DFT results

Task: estimate the ωB97X-D3(BJ) result for gaseous PdCl (name: palladium monochloride).
Answer: Pd-Cl distance 2.244 Å